DFT results

| Crystal | Space group | Case | Method | Result | measured |
|---|---|---|---|---|---|
| SiB₄O₈ | C2, #5 | - | DD-r2SCANH | lowest direct band-to-band transition energy minus band gap in DD-r2SCANH 0.34 eV | - |
| rhombohedral CuScO₂ | - | - | r2SCAN+U | optical dielectric constant 5.02; lowest zone-center optical phonon frequency 133 cm^-1; highest Γ-point phonon frequency including LO–TO splitting 747 cm^-1; lowest IR-active phonon frequency 133 cm^-1; static birefringence 1.04 | - |
| NbMnFe₂Co₄ | I4/mmm, #139 | - | r2SCAN | maximum local moment m_max 3.47 Bohr magnetons; volume magnetization μ_0M 1.78 T; magnitude of the spin polarization at the Fermi level 4 %; energy of the lowest non-ferromagnetic order relative to the ferromagnetic state 149 meV per magnetic atom | - |
| Ca₃Al₄ | Immm, #71 | - | r2SCAN | width of the photon-energy range with indefinite permittivity 0.32 eV; chroma C* 11; L* colour parameter 83; CIELAB red–green component -1; b* 11; minimum ħω_p over polarizations 2.61 eV | - |
| Si3C2N6 | R-3c | - | HSE06 | computed band gap 2.98 eV | - |
| Zr₂WN₂ | I4/mmm, #139 | spin-orbit: if heavy | the Boltzmann equation for a metal (on r2SCAN's electron-phonon coupling, with PBEsol's spin-orbit correction) | ρ_ph(300 K) from r2SCAN with any SOC correction 19.89 μΩ cm; electrical resistivity due to phonon scattering at 300 K along the least resistive direction 13.51 μΩ cm; ratio of the resistivity along the least conductive direction to that along the most conductive 26.93; electron λ_mfp (300 K, r2SCAN, any SOC correction applied) 7.7 nm; electron transport relaxation time τ_tr at 300 K (Drude model, r2SCAN, incl. any SOC correction) 9.8 fs; 300 K resistivity of 8-nm-wide square nanowires from r2SCAN, corrected for spin-orbit interaction where applicable 25.3 μΩ cm | - |
| LiTaIrAl | F4̄3m, #216 | temperature: 300, mass of: Ir, mass: 27.0 | Boltzmann equation in the hybrid HSE06, with Ir's mass set to 27 | proportion of lattice thermal conductivity due to interband phonon tunnelling at 300 K (Boltzmann transport, HSE06, modified mass for one element) 1.10 %; Γ_4ph/Γ_total of heat-carrying modes (300 K, BTE, HSE06, modified mass for one element) 2.4 %; MFP above which phonons carry half of the heat at 300 K (HSE06 Boltzmann transport, mass of one element altered) 297.6 nm; a-axis phonon thermal conductivity κ_ph at T = 300 K from HSE06 Boltzmann transport with one element's mass artificially changed 35.25 W/m·K; κ_ph,b (300 K, HSE06 BTE, modified mass for one atomic species) 35.25 W/m·K; κ_ph parallel to c at 300 K from the Peierls–Boltzmann equation at the HSE06 level, with one element assigned a different mass 35.25 W/m·K | - |
| CaSc₂O₄ | Pnma, #62 | - | r2SCAN | density 3.92 g/cm³; decomposition energy ΔE_d (compound minus competing phases) -17 meV/atom; E_coh per atom 6.76 eV per atom | density 3.89 g/cm³ |